Relaxed structures from a DFT study of the etch step (*N)Si(OH)3 + H2O(g) → *NH + Si(OH)4(g) (H2O breaking the last Si-N back bond, with a neighbouring group of the surface as the proton's relay; once the site has reacted with 2 H2O; the site also has a dative bond to *NH2) on β-Si3N4(10-10) with 4.5 NH2 and 4.5 NH per nm²

They can include metastable forms, forms that only their symmetry keeps from distorting, and reference structures, such as a clean host or a free molecule. Many lattices were held, and may come from another functional. Learned potentials proposed many of the starting structures, and made any amorphous part.

A slab (35 H, 53 N, 4 O and 36 Si atoms), relaxed in r2SCAN+rVV10 with the first 48 atoms held:
128
Lattice="11.5584 0 0 -1.5723 11.451 0 0 0 25" pbc="T T F"
H 10.957 0.417 6
H 8.768 2.325 6
H 6.58 4.234 6
H 4.391 6.142 6
H 2.203 8.051 6
H 0.014 9.96 6
H 4.838 0.961 7.159
H 2.649 2.869 7.159
H 0.461 4.778 7.159
H 9.831 6.686 7.159
H 7.642 8.595 7.159
H 5.454 10.504 7.159
Si 10.872 0.317 7.477
Si 8.683 2.225 7.477
Si 6.495 4.134 7.477
Si 4.306 6.042 7.477
Si 2.118 7.951 7.477
Si -0.071 9.859 7.477
N 5.232 0.477 7.955
N 9.247 0.663 7.975
N 3.044 2.386 7.955
N 7.058 2.571 7.975
N 0.855 4.294 7.955
N 4.87 4.48 7.975
N 10.225 6.203 7.955
N 2.681 6.388 7.975
N 8.037 8.111 7.955
N 0.493 8.297 7.975
N 5.848 10.02 7.955
N 9.863 10.205 7.975
N 0.355 1.511 8.179
N 9.725 3.42 8.179
N 7.536 5.328 8.179
N 5.348 7.237 8.179
N 3.159 9.145 8.179
N 0.971 11.054 8.179
Si 1.998 1.187 8.629
Si -0.191 3.095 8.629
Si 9.18 5.003 8.629
Si 6.991 6.912 8.629
Si 4.803 8.82 8.629
Si 2.614 10.729 8.629
Si 6.138 1.516 8.997
Si 3.95 3.425 8.997
Si 1.761 5.333 8.997
Si -0.427 7.242 8.997
Si 8.943 9.15 8.997
Si 6.754 11.059 8.997
N 7.254 0.603 9.942
N 5.077 2.523 9.921
N 2.876 4.414 9.937
N 0.687 6.318 9.944
N 10.047 8.226 9.939
N 7.867 10.146 9.941
N 2.109 1.236 10.371
N -0.059 3.191 10.36
N 9.29 5.078 10.36
N 7.101 6.986 10.365
N 4.931 8.902 10.36
N 2.72 10.813 10.38
Si 1.049 2.26 11.31
Si 10.421 4.167 11.316
Si 8.223 6.067 11.315
Si 6.036 7.974 11.327
Si 3.879 9.911 11.307
Si 3.275 0.395 11.363
Si 5.242 2.697 11.627
Si 7.381 0.76 11.668
Si 3.009 4.545 11.66
Si 0.817 6.45 11.673
Si 10.172 8.341 11.664
Si 7.995 10.285 11.657
N 6.861 2.35 12.101
N 4.655 4.247 12.112
N 2.457 6.116 12.123
H 0.871 8.756 12.091
N 9.65 9.944 12.093
N 9.007 0.401 12.156
N 4.225 1.502 12.247
N 0.212 7.984 12.173
N 1.998 3.301 12.326
N -0.219 5.237 12.288
N 9.114 7.158 12.304
N 6.95 9.075 12.302
N 4.784 10.985 12.33
N 0.119 1.235 12.355
N 9.541 3.147 12.4
N 7.352 5.052 12.416
N 5.165 6.949 12.426
N 3.118 8.849 12.414
N 0.842 11.042 12.648
Si -0.867 11.128 12.764
Si 10.072 1.567 12.876
H 2.586 2.703 12.91
Si 7.916 3.476 12.877
Si 5.718 5.375 12.877
Si 3.514 7.261 12.867
H 5.355 10.396 12.938
H 2.543 9.299 13.118
H 4.393 1.241 13.216
H 9.406 6.764 13.189
H 7.293 8.641 13.15
H -0.161 5.012 13.273
H 3.528 11.1 13.751
H 1.096 3.504 14.033
Si 1.208 11.075 14.439
N -0.775 10.879 14.516
O 2.899 11.286 14.476
N 10.112 1.31 14.579
N 7.843 3.166 14.565
N 5.616 5.078 14.575
N 3.294 7.023 14.558
H -1.002 9.939 14.824
H 4.7 5.314 14.948
H 2.376 6.775 14.899
H 0.216 0.086 15.036
H 9.193 1.319 15.008
H 10.677 2.041 15.018
O 0.774 3.413 14.954
H 6.942 3.381 14.98
H 8.583 3.571 15.127
H 6.314 5.563 15.129
H 3.803 7.577 15.232
O 1.214 9.582 15.187
O 2.522 1.079 15.254
H 1.307 2.663 15.269
H 2.115 9.309 15.385
H 3.378 1.467 15.466

A slab (35 H, 53 N, 4 O and 36 Si atoms), relaxed in r2SCAN+rVV10 with the first 48 atoms held:
128
Lattice="11.5584 0 0 -1.5723 11.451 0 0 0 25" pbc="T T F"
H 10.957 0.417 6
H 8.768 2.325 6
H 6.58 4.234 6
H 4.391 6.142 6
H 2.203 8.051 6
H 0.014 9.96 6
H 4.838 0.961 7.159
H 2.649 2.869 7.159
H 0.461 4.778 7.159
H 9.831 6.686 7.159
H 7.642 8.595 7.159
H 5.454 10.504 7.159
Si 10.872 0.317 7.477
Si 8.683 2.225 7.477
Si 6.495 4.134 7.477
Si 4.306 6.042 7.477
Si 2.118 7.951 7.477
Si -0.071 9.859 7.477
N 5.232 0.477 7.955
N 9.247 0.663 7.975
N 3.044 2.386 7.955
N 7.058 2.571 7.975
N 0.855 4.294 7.955
N 4.87 4.48 7.975
N 10.225 6.203 7.955
N 2.681 6.388 7.975
N 8.037 8.111 7.955
N 0.493 8.297 7.975
N 5.848 10.02 7.955
N 9.863 10.205 7.975
N 0.355 1.511 8.179
N 9.725 3.42 8.179
N 7.536 5.328 8.179
N 5.348 7.237 8.179
N 3.159 9.145 8.179
N 0.971 11.054 8.179
Si 1.998 1.187 8.629
Si -0.191 3.095 8.629
Si 9.18 5.003 8.629
Si 6.991 6.912 8.629
Si 4.803 8.82 8.629
Si 2.614 10.729 8.629
Si 6.138 1.516 8.997
Si 3.95 3.425 8.997
Si 1.761 5.333 8.997
Si -0.427 7.242 8.997
Si 8.943 9.15 8.997
Si 6.754 11.059 8.997
N 7.261 0.608 9.932
N 5.079 2.515 9.928
N 2.878 4.406 9.937
N 0.694 6.318 9.941
N 10.055 8.225 9.94
N 7.865 10.139 9.939
N 2.087 1.256 10.381
N -0.09 3.197 10.364
N 9.276 5.102 10.365
N 7.079 6.997 10.363
N 4.906 8.899 10.351
N 2.717 10.843 10.385
Si 1.051 2.292 11.32
Si 10.419 4.201 11.316
Si 8.217 6.101 11.316
Si 6.026 7.996 11.33
Si 3.888 9.932 11.307
Si 3.26 0.404 11.38
Si 7.404 0.776 11.644
Si 5.229 2.692 11.64
Si 3.024 4.573 11.653
Si 0.829 6.469 11.668
Si 10.191 8.368 11.662
Si 7.989 10.287 11.654
N 9.033 0.43 12.13
N 6.871 2.366 12.083
N 4.667 4.258 12.106
N 2.478 6.152 12.109
N 9.655 9.973 12.078
N 0.233 8.003 12.169
H 0.921 8.758 12.152
N 4.193 1.517 12.302
N 1.985 3.359 12.292
N -0.202 5.249 12.305
N 9.153 7.162 12.293
N 6.965 9.076 12.279
N 4.807 11.027 12.257
N 0.125 1.297 12.423
N 9.53 3.194 12.424
N 7.349 5.097 12.438
N 5.163 6.973 12.444
N 3.141 8.909 12.457
N 0.805 11.046 12.65
Si -0.887 11.157 12.771
Si 10.058 1.607 12.852
Si 7.891 3.51 12.861
Si 5.706 5.399 12.881
Si 3.516 7.309 12.871
H 3.655 1.88 13.087
H 1.537 3.61 13.164
H -0.682 5.528 13.152
H 8.798 7.312 13.228
H 4.992 10.702 13.197
H 6.89 9.042 13.29
H 2.899 9.47 13.28
H 4.836 0.241 13.757
O 2.901 11.03 14.371
Si 1.22 11.079 14.424
N -0.837 10.902 14.525
N 9.956 1.33 14.584
N 7.787 3.194 14.565
N 5.582 5.098 14.579
N 3.281 7.061 14.57
H -1.053 9.951 14.812
H 9.031 1.66 14.886
H 6.835 3.322 14.903
H 4.646 5.281 14.93
H 2.314 7.027 14.873
H 7.961 10.949 14.952
H 0.141 0.057 15.079
O 2.703 1.164 15.076
H 10.616 1.912 15.097
H 8.377 3.807 15.122
H 6.231 5.633 15.147
O 7.722 10.009 15.123
H 1.824 1.531 15.178
H 3.817 7.637 15.208
O 1.134 9.674 15.327
H 2.028 9.375 15.52
H 7.25 10.033 15.96

A slab (31 H, 53 N and 35 Si atoms), relaxed in r2SCAN+rVV10 with the first 48 atoms held:
119
Lattice="11.5584 0 0 -1.5723 11.451 0 0 0 25" pbc="T T F"
H 10.957 0.417 6
H 8.768 2.325 6
H 6.58 4.234 6
H 4.391 6.142 6
H 2.203 8.051 6
H 0.014 9.96 6
H 4.838 0.961 7.159
H 2.649 2.869 7.159
H 0.461 4.778 7.159
H 9.831 6.686 7.159
H 7.642 8.595 7.159
H 5.454 10.504 7.159
Si 10.872 0.317 7.477
Si 8.683 2.225 7.477
Si 6.495 4.134 7.477
Si 4.306 6.042 7.477
Si 2.118 7.951 7.477
Si -0.071 9.859 7.477
N 5.232 0.477 7.955
N 9.247 0.663 7.975
N 3.044 2.386 7.955
N 7.058 2.571 7.975
N 0.855 4.294 7.955
N 4.87 4.48 7.975
N 10.225 6.203 7.955
N 2.681 6.388 7.975
N 8.037 8.111 7.955
N 0.493 8.297 7.975
N 5.848 10.02 7.955
N 9.863 10.205 7.975
N 0.355 1.511 8.179
N 9.725 3.42 8.179
N 7.536 5.328 8.179
N 5.348 7.237 8.179
N 3.159 9.145 8.179
N 0.971 11.054 8.179
Si 1.998 1.187 8.629
Si -0.191 3.095 8.629
Si 9.18 5.003 8.629
Si 6.991 6.912 8.629
Si 4.803 8.82 8.629
Si 2.614 10.729 8.629
Si 6.138 1.516 8.997
Si 3.95 3.425 8.997
Si 1.761 5.333 8.997
Si -0.427 7.242 8.997
Si 8.943 9.15 8.997
Si 6.754 11.059 8.997
N 7.255 0.605 9.939
N 5.065 2.513 9.937
N 2.872 4.411 9.94
N 0.689 6.324 9.941
N 10.05 8.231 9.941
N 7.865 10.143 9.941
N 2.112 1.252 10.362
N -0.071 3.162 10.366
N 9.3 5.079 10.365
N 7.105 6.986 10.365
N 4.934 8.902 10.359
N 2.743 10.816 10.363
Si 3.266 0.383 11.313
Si 1.041 2.237 11.329
Si 10.418 4.156 11.317
Si 8.226 6.069 11.316
Si 6.039 7.977 11.326
Si 3.896 9.921 11.306
Si 7.391 0.755 11.659
Si 5.21 2.658 11.656
Si 3 4.533 11.662
Si 0.805 6.442 11.67
Si 10.16 8.353 11.673
Si 7.999 10.279 11.663
H 0.843 8.759 12.019
N 9.013 0.403 12.136
N 6.842 2.331 12.119
N 4.638 4.219 12.134
N 2.445 6.107 12.13
N 9.644 9.951 12.112
N 0.206 7.976 12.176
N 4.2 1.437 12.302
N 1.97 3.313 12.306
N -0.231 5.229 12.313
N 9.122 7.146 12.317
N 6.954 9.064 12.305
N 4.779 11.005 12.31
N 0.14 1.222 12.413
N 9.534 3.131 12.401
N 7.343 5.039 12.398
N 5.15 6.934 12.403
N 3.134 8.861 12.42
N 0.794 10.909 12.468
Si 10.077 1.551 12.871
Si 7.905 3.467 12.865
Si 5.71 5.365 12.861
Si 3.507 7.26 12.852
Si -0.866 11.102 12.887
H 4.65 0.956 13.073
H 2.358 2.85 13.121
H 0.18 4.739 13.1
H 9.533 6.67 13.112
H 7.329 8.615 13.132
H 2.518 9.307 13.086
H 5.218 10.496 13.07
H 1.275 10.931 13.365
N 10.039 1.254 14.572
N 7.826 3.183 14.568
N 5.626 5.116 14.573
N 3.268 7.039 14.551
N -0.809 10.903 14.602
H 2.334 6.79 14.847
H 4.717 5.384 14.945
H -0.467 9.993 14.892
H 9.134 1.452 14.988
H 6.916 3.427 14.953
H 10.755 1.742 15.099
H 8.539 3.664 15.105
H 6.33 5.634 15.089
H 9.862 11.086 15.058
H 3.68 7.695 15.201

A slab (31 H, 53 N and 35 Si atoms), relaxed in r2SCAN+rVV10 with the first 48 atoms held:
119
Lattice="11.5584 0 0 -1.5723 11.451 0 0 0 25" pbc="T T F"
H 10.957 0.417 6
H 8.768 2.325 6
H 6.58 4.234 6
H 4.391 6.142 6
H 2.203 8.051 6
H 0.014 9.96 6
H 4.838 0.961 7.159
H 2.649 2.869 7.159
H 0.461 4.778 7.159
H 9.831 6.686 7.159
H 7.642 8.595 7.159
H 5.454 10.504 7.159
Si 10.872 0.317 7.477
Si 8.683 2.225 7.477
Si 6.495 4.134 7.477
Si 4.306 6.042 7.477
Si 2.118 7.951 7.477
Si -0.071 9.859 7.477
N 5.232 0.477 7.955
N 9.247 0.663 7.975
N 3.044 2.386 7.955
N 7.058 2.571 7.975
N 0.855 4.294 7.955
N 4.87 4.48 7.975
N 10.225 6.203 7.955
N 2.681 6.388 7.975
N 8.037 8.111 7.955
N 0.493 8.297 7.975
N 5.848 10.02 7.955
N 9.863 10.205 7.975
N 0.355 1.511 8.179
N 9.725 3.42 8.179
N 7.536 5.328 8.179
N 5.348 7.237 8.179
N 3.159 9.145 8.179
N 0.971 11.054 8.179
Si 1.998 1.187 8.629
Si -0.191 3.095 8.629
Si 9.18 5.003 8.629
Si 6.991 6.912 8.629
Si 4.803 8.82 8.629
Si 2.614 10.729 8.629
Si 6.138 1.516 8.997
Si 3.95 3.425 8.997
Si 1.761 5.333 8.997
Si -0.427 7.242 8.997
Si 8.943 9.15 8.997
Si 6.754 11.059 8.997
N 7.256 0.608 9.939
N 5.07 2.514 9.94
N 2.873 4.414 9.939
N 0.686 6.319 9.939
N 10.049 8.234 9.947
N 7.864 10.14 9.94
N 2.126 1.276 10.355
N -0.069 3.165 10.363
N 9.296 5.073 10.364
N 7.101 6.985 10.365
N 4.919 8.893 10.362
N 2.753 10.816 10.364
Si 3.273 0.394 11.3
Si 1.05 2.249 11.321
Si 10.416 4.149 11.317
Si 8.219 6.059 11.316
Si 6.024 7.962 11.326
Si 3.902 9.93 11.314
Si 7.386 0.766 11.661
Si 5.228 2.665 11.661
Si 3.004 4.541 11.66
Si 0.799 6.435 11.668
Si 10.157 8.342 11.682
Si 7.978 10.259 11.661
H 0.872 8.719 11.964
N 9.007 0.385 12.129
N 6.861 2.341 12.136
N 4.636 4.22 12.134
N 2.448 6.127 12.115
N 0.209 7.972 12.165
N 9.604 9.925 12.157
N 4.207 1.445 12.282
N 1.965 3.328 12.306
N -0.238 5.229 12.303
N 9.11 7.14 12.318
N 6.932 9.051 12.319
N 4.795 11.002 12.32
N 0.15 1.213 12.394
N 9.544 3.114 12.401
N 7.334 5.036 12.389
N 5.146 6.923 12.406
N 0.755 10.919 12.389
N 3.147 8.893 12.478
Si 10.077 1.535 12.839
Si 7.924 3.493 12.909
Si 5.711 5.357 12.868
Si 3.509 7.262 12.858
Si -0.873 11.078 12.86
H 1.247 10.306 13.026
H 5.302 10.453 13.009
H 2.35 2.874 13.126
H 9.472 6.687 13.15
H 7.391 8.535 13.065
H 4.503 1.049 13.165
H 0.079 4.803 13.165
H 2.955 9.386 13.343
N 9.913 1.277 14.545
N -0.812 10.693 14.537
N 7.944 3.439 14.615
N 5.631 5.1 14.572
N 3.289 7.03 14.559
H 9.441 0.432 14.83
H 2.335 6.901 14.871
H 8.537 2.707 14.995
H 4.739 5.379 14.969
H 9.922 10.349 15.003
H 10.717 1.44 15.133
H 7.047 3.503 15.077
H 6.382 5.531 15.1
H 3.79 7.62 15.21
H -0.253 11.252 15.165

A slab (31 H, 53 N and 35 Si atoms), relaxed in r2SCAN+rVV10 with the first 48 atoms held:
119
Lattice="11.5584 0 0 -1.5723 11.451 0 0 0 25" pbc="T T F"
H 10.957 0.417 6
H 8.768 2.325 6
H 6.58 4.234 6
H 4.391 6.142 6
H 2.203 8.051 6
H 0.014 9.96 6
H 4.838 0.961 7.159
H 2.649 2.869 7.159
H 0.461 4.778 7.159
H 9.831 6.686 7.159
H 7.642 8.595 7.159
H 5.454 10.504 7.159
Si 10.872 0.317 7.477
Si 8.683 2.225 7.477
Si 6.495 4.134 7.477
Si 4.306 6.042 7.477
Si 2.118 7.951 7.477
Si -0.071 9.859 7.477
N 5.232 0.477 7.955
N 9.247 0.663 7.975
N 3.044 2.386 7.955
N 7.058 2.571 7.975
N 0.855 4.294 7.955
N 4.87 4.48 7.975
N 10.225 6.203 7.955
N 2.681 6.388 7.975
N 8.037 8.111 7.955
N 0.493 8.297 7.975
N 5.848 10.02 7.955
N 9.863 10.205 7.975
N 0.355 1.511 8.179
N 9.725 3.42 8.179
N 7.536 5.328 8.179
N 5.348 7.237 8.179
N 3.159 9.145 8.179
N 0.971 11.054 8.179
Si 1.998 1.187 8.629
Si -0.191 3.095 8.629
Si 9.18 5.003 8.629
Si 6.991 6.912 8.629
Si 4.803 8.82 8.629
Si 2.614 10.729 8.629
Si 6.138 1.516 8.997
Si 3.95 3.425 8.997
Si 1.761 5.333 8.997
Si -0.427 7.242 8.997
Si 8.943 9.15 8.997
Si 6.754 11.059 8.997
N 7.258 0.608 9.94
N 5.064 2.511 9.937
N 2.873 4.414 9.94
N 0.687 6.321 9.941
N 10.05 8.232 9.943
N 7.864 10.141 9.943
N 2.124 1.274 10.355
N -0.07 3.164 10.364
N 9.298 5.079 10.363
N 7.102 6.985 10.367
N 4.919 8.89 10.363
N 2.757 10.815 10.363
Si 3.27 0.388 11.297
Si 1.045 2.241 11.325
Si 10.415 4.15 11.314
Si 8.219 6.061 11.316
Si 6.029 7.967 11.329
Si 3.908 9.932 11.315
Si 7.402 0.763 11.664
Si 5.213 2.657 11.656
Si 3.001 4.54 11.66
Si 0.798 6.433 11.67
Si 10.151 8.339 11.673
Si 7.98 10.278 11.668
H 0.862 8.715 11.947
N 9.025 0.407 12.144
N 6.843 2.336 12.117
N 4.635 4.217 12.135
N 2.449 6.127 12.118
N 9.606 9.918 12.146
N 0.203 7.969 12.168
N 4.195 1.441 12.284
N 1.958 3.331 12.3
N -0.239 5.227 12.313
N 9.115 7.134 12.324
N 6.937 9.059 12.311
N 4.8 11.005 12.319
N 0.152 1.201 12.395
N 9.53 3.125 12.387
N 7.339 5.034 12.395
N 5.152 6.924 12.413
N 0.753 10.9 12.377
N 3.154 8.896 12.484
Si -0.876 11.073 12.842
Si 10.095 1.568 12.9
Si 7.911 3.465 12.868
Si 5.71 5.354 12.864
Si 3.512 7.262 12.861
H 1.256 10.286 13.002
H 5.289 10.472 13.031
H 0.133 4.753 13.128
H 9.549 6.635 13.094
H 7.356 8.578 13.1
H 4.507 1.042 13.16
H 2.291 2.909 13.159
H 2.979 9.39 13.352
N -0.946 10.764 14.54
N 10.124 1.482 14.609
N 7.855 3.189 14.564
N 5.625 5.086 14.574
N 3.29 7.027 14.56
H 4.708 5.321 14.946
H 2.343 6.864 14.875
H -1.309 9.876 14.852
H 10.709 0.735 14.97
H 6.973 3.456 14.989
H 9.224 1.52 15.069
H 8.631 3.567 15.094
H 6.316 5.609 15.102
H 3.788 7.606 15.222
H -0.23 11.11 15.162

A slab (31 H, 53 N and 35 Si atoms), relaxed in r2SCAN+rVV10 with the first 48 atoms held:
119
Lattice="11.5584 0 0 -1.5723 11.451 0 0 0 25" pbc="T T F"
H 10.956 0.417 6
H 8.768 2.326 6
H 6.58 4.234 6
H 4.391 6.142 6
H 2.203 8.051 6
H 0.014 9.96 6
H 4.838 0.961 7.159
H 2.649 2.87 7.159
H 0.461 4.778 7.159
H 9.831 6.686 7.159
H 7.642 8.595 7.159
H 5.454 10.504 7.159
Si 10.872 0.317 7.477
Si 8.683 2.225 7.477
Si 6.495 4.134 7.477
Si 4.306 6.042 7.477
Si 2.118 7.951 7.477
Si -0.071 9.859 7.477
N 5.232 0.477 7.956
N 9.247 0.663 7.975
N 3.044 2.386 7.956
N 7.058 2.571 7.975
N 0.855 4.294 7.956
N 4.87 4.48 7.975
N 10.225 6.203 7.956
N 2.681 6.388 7.975
N 8.037 8.111 7.956
N 0.493 8.297 7.975
N 5.848 10.02 7.956
N 9.863 10.205 7.975
N 0.355 1.511 8.179
N 9.725 3.42 8.179
N 7.536 5.328 8.179
N 5.348 7.237 8.179
N 3.159 9.145 8.179
N 0.971 11.054 8.179
Si 1.998 1.186 8.629
Si -0.19 3.095 8.629
Si 9.18 5.004 8.629
Si 6.991 6.912 8.629
Si 4.802 8.82 8.629
Si 2.614 10.729 8.629
Si 6.138 1.516 8.997
Si 3.95 3.425 8.997
Si 1.761 5.333 8.997
Si -0.427 7.242 8.997
Si 8.943 9.15 8.997
Si 6.754 11.059 8.997
N 7.255 0.606 9.939
N 5.065 2.513 9.937
N 2.872 4.411 9.94
N 0.69 6.324 9.941
N 10.05 8.231 9.942
N 7.866 10.144 9.941
N 2.112 1.252 10.362
N -0.071 3.163 10.366
N 9.3 5.081 10.365
N 7.106 6.987 10.365
N 4.934 8.903 10.359
N 2.743 10.817 10.363
Si 3.266 0.384 11.313
Si 1.042 2.238 11.329
Si 10.419 4.158 11.317
Si 8.227 6.071 11.316
Si 6.039 7.978 11.326
Si 3.897 9.923 11.307
Si 7.391 0.756 11.66
Si 5.211 2.659 11.656
Si 3.001 4.534 11.662
Si 0.806 6.444 11.67
Si 10.162 8.355 11.673
Si 7.999 10.28 11.663
H 0.845 8.761 12.019
N 9.014 0.405 12.138
N 6.843 2.333 12.118
N 4.639 4.221 12.134
N 2.447 6.109 12.13
N 9.644 9.953 12.114
N 0.208 7.979 12.177
N 4.199 1.441 12.299
N 1.968 3.317 12.305
N -0.231 5.232 12.312
N 9.121 7.149 12.316
N 6.954 9.066 12.305
N 4.78 11.007 12.31
N 0.141 1.225 12.414
N 9.535 3.134 12.402
N 7.344 5.042 12.4
N 5.152 6.936 12.404
N 3.136 8.863 12.422
N 0.794 10.911 12.468
Si 10.078 1.553 12.872
Si 7.906 3.469 12.865
Si 5.712 5.367 12.862
Si 3.509 7.262 12.852
Si -0.866 11.105 12.887
H 4.618 0.981 13.099
H 2.34 2.864 13.133
H 0.17 4.748 13.108
H 9.521 6.681 13.122
H 7.321 8.617 13.136
H 2.522 9.309 13.09
H 5.214 10.501 13.074
H 1.278 10.92 13.363
N 10.043 1.261 14.573
N 7.825 3.182 14.568
N 5.625 5.116 14.574
N 3.271 7.039 14.552
N -0.807 10.904 14.603
H 2.334 6.802 14.847
H 4.716 5.385 14.943
H -0.46 9.994 14.89
H 9.14 1.461 14.992
H 6.915 3.427 14.951
H 10.765 1.742 15.099
H 8.537 3.665 15.107
H 6.328 5.633 15.091
H 9.863 11.079 15.06
H 3.689 7.691 15.201

A slab (31 H, 53 N and 35 Si atoms), relaxed in r2SCAN+rVV10 with the first 48 atoms held:
119
Lattice="11.5584 0 0 -1.5723 11.451 0 0 0 25" pbc="T T F"
H 10.957 0.417 6
H 8.768 2.325 6
H 6.58 4.234 6
H 4.391 6.142 6
H 2.203 8.051 6
H 0.014 9.96 6
H 4.838 0.961 7.159
H 2.649 2.869 7.159
H 0.461 4.778 7.159
H 9.831 6.686 7.159
H 7.642 8.595 7.159
H 5.454 10.504 7.159
Si 10.872 0.317 7.477
Si 8.683 2.225 7.477
Si 6.495 4.134 7.477
Si 4.306 6.042 7.477
Si 2.118 7.951 7.477
Si -0.071 9.859 7.477
N 5.232 0.477 7.955
N 9.247 0.663 7.975
N 3.044 2.386 7.955
N 7.058 2.571 7.975
N 0.855 4.294 7.955
N 4.87 4.48 7.975
N 10.225 6.203 7.955
N 2.681 6.388 7.975
N 8.037 8.111 7.955
N 0.493 8.297 7.975
N 5.848 10.02 7.955
N 9.863 10.205 7.975
N 0.355 1.511 8.179
N 9.725 3.42 8.179
N 7.536 5.328 8.179
N 5.348 7.237 8.179
N 3.159 9.145 8.179
N 0.971 11.054 8.179
Si 1.998 1.187 8.629
Si -0.191 3.095 8.629
Si 9.18 5.003 8.629
Si 6.991 6.912 8.629
Si 4.803 8.82 8.629
Si 2.614 10.729 8.629
Si 6.138 1.516 8.997
Si 3.95 3.425 8.997
Si 1.761 5.333 8.997
Si -0.427 7.242 8.997
Si 8.943 9.15 8.997
Si 6.754 11.059 8.997
N 7.256 0.604 9.932
N 5.063 2.508 9.938
N 2.88 4.416 9.945
N 0.689 6.322 9.943
N 10.051 8.235 9.945
N 7.864 10.142 9.943
N 2.116 1.276 10.354
N -0.072 3.171 10.365
N 9.298 5.082 10.365
N 7.098 6.984 10.368
N 4.913 8.892 10.362
N 2.755 10.821 10.358
Si 3.258 0.381 11.293
Si 1.053 2.259 11.324
Si 10.422 4.166 11.318
Si 8.226 6.073 11.319
Si 6.027 7.973 11.329
Si 3.893 9.928 11.313
Si 7.39 0.746 11.648
Si 5.208 2.652 11.653
Si 3.019 4.556 11.669
Si 0.815 6.445 11.675
Si 10.164 8.363 11.678
Si 7.994 10.274 11.667
H 0.876 8.73 11.978
N 9.013 0.406 12.133
N 6.843 2.319 12.1
N 2.472 6.146 12.113
N 9.624 9.95 12.143
N 4.658 4.213 12.153
N 0.213 7.98 12.173
N 4.188 1.437 12.272
N 1.968 3.346 12.302
N -0.229 5.237 12.313
N 9.118 7.155 12.313
N 6.938 9.068 12.306
N 4.798 10.995 12.318
N 0.152 1.235 12.407
N 9.532 3.141 12.41
N 7.348 5.042 12.41
N 5.153 6.941 12.419
N 0.75 10.882 12.365
N 3.122 8.92 12.489
Si 7.887 3.464 12.838
Si 10.083 1.554 12.854
Si 5.704 5.386 12.882
Si 3.515 7.3 12.894
Si -0.86 11.11 12.883
H 1.293 10.328 13.015
H 5.311 10.438 12.998
H 0.139 4.776 13.137
H 9.48 6.711 13.149
H 7.311 8.612 13.132
H 4.376 1.11 13.21
H 2.281 2.929 13.171
H 3.099 9.42 13.375
N 10.063 1.22 14.548
N 7.618 3.21 14.53
N 5.478 5.322 14.596
N 3.342 7.297 14.612
N -0.755 10.916 14.597
H 7.233 2.32 14.813
H 2.393 7.469 14.928
H -0.24 10.094 14.893
H 9.176 1.223 15.029
H 5.906 4.497 15.006
H 10.767 1.675 15.115
H 5.852 6.135 15.073
H 3.689 6.45 15.052
H 9.914 10.945 15.079
H 8.289 3.543 15.208
